DFT results

We ran r2SCAN on Zn₄Cu₅Si (space group #139) and found that its total magnetic moment per atom is 0.00 μB per atom.